InSb (F-43m) with C on 6.25% of the Sb sites (9.0×10²⁰ cm⁻³), periodic array of neutral dopants, at the undoped r2SCAN+rVV10 lattice, no spin-orbit coupling by LAK on r2SCAN geometries (remark: not checked against measurements) => penetration of the Fermi level into the valence band of the impurity-free host with as many holes in a uniform negative background 0.303 eV
2H-MoS2 (P63/mmc) with As on 1.56% of the S sites (5.8×10²⁰ cm⁻³), bulk layered crystal, periodic array of neutral dopants, at the undoped r2SCAN+rVV10 lattice, no spin-orbit coupling by LAK on r2SCAN+rVV10 geometries (remark: not checked against measurements) => height of the valence-band maximum (VBM) above the Fermi energy 0.299 eV, depth of E_F below the CB edge 1.334 eV